CrCo₃Te₄Br₄ (P1, no. 1)
functional: optB88-vdW
remark: doubtful: it includes the strain energy of another functional's geometry
energy relative to the composition-weighted average of CoTeBr and CrTeBr in their C2/m forms: 17.30 meV/atom